Computed values

- SiSn(001) slab in I2₁3, cubic, 14.3 Å film, hydrogen-capped: r²SCAN+SOC work function 4.35 eV
- FeRh₂In(110) slab in Fm-3m, cubic, 4.4 Å film: r²SCAN+rVV10 work function 4.62 eV
- Co₂NiAl₃(11-20) slab in P3m1, trigonal, 4.0 Å film: PBEsol+SOC work function 4.27 eV
- FeCo₈(100) slab in I4/mmm, tetragonal, 7.4 Å film: hybrid DFT (HSE06) (remark: doubtful: the run may have ended in a false, metastable or unconverged electronic or spin state) work function 4.77 eV
- Fe₃Co₄Ge₂(0001) slab in P-3m1, trigonal, 14.8 Å film: DFT-PBEsol work function 4.00 eV
- half-Heusler YbPtSb(110) slab, 6.9 Å film: SOGGA work function 3.72 eV
- WRh(110) slab in P4/mmm, tetragonal, 11.6 Å film: DFT (LDA) work function 4.87 eV
- V₂Se₃(001) slab in P-1, triclinic, 7.8 Å film: DFT-PBEsol (remark: not the ground state) work function 4.85 eV
- Hf₅VRu₄(110) slab in P4/mmm, tetragonal, 6.8 Å film: HISS work function 4.37 eV
- Ta₂CN(11-20) slab in P-6m2, hexagonal, 8.9 Å film: DFT-PBEsol work function 4.44 eV
- Pt5Al in Cmmm, (010) surface, 5.8 Å film: hybrid DFT (HSE06) (remark: doubtful) work function 5.37 eV
- HfWO₄, slab cut parallel to the (100) plane, about 10 Å thick ({110} on the underlying tetragonal axes): DFT (r2SCAN) work function 4.87 eV